Computed values

Compound	Space group	Case	Method	Result
Mg2ZnO3	C2/m	-	r2SCAN	min. optical phonon freq. at Γ (imag. as negative) 158.2 1/cm; average lattice thermal conductivity at 300 K 13.85 W m-1 K-1; average κ_L at 300 K (isotopically pure) 14.18 W m-1 K-1
CrRh2Sn	I4/mmm	uniaxial strain ∥ [110]: -2%	HSE03	mean atomic volume 15.0 Å³ per atom
WVTiC3	P-6	-	LDA	density of states N(E) averaged over approximately E_F ± 0.2 eV 1.068 states/eV per atom; maximum site-projected spin moment 0.000 μB
In4NPAs2	P3m1	-1.5% isotropic strain within the (10-10) plane	r2SCAN	mean atomic volume 24.0 Å³ per atom
ZnS	R3m	+1.5% biaxial strain in the (0001) plane	Stillinger-Weber (force field)	min. optical phonon freq. at Γ (imag. as negative) 58.57 1/cm
Bi2STeCl2	P3m1	-	DD-RSH-CAM	theoretical minimum vertical band gap 1.890 eV
La3CuGe3	Imm2	-3% isotropic strain within the (001) plane	HSE06	density of states N(E) averaged over approximately E_F ± 0.2 eV 0.617 states/eV per atom; E_strained − E_unstrained 20.48 meV atom⁻¹; avg. in-plane stress (+ = tension) -4.726 GPa
Mg2SeTe	R-3m	under uniaxial strain of +1% in the [1-100] direction, other dimensions fixed	r2SCAN	E_strained − E_unstrained 0.763 meV atom⁻¹; tension-positive uniaxial stress 1.064 GPa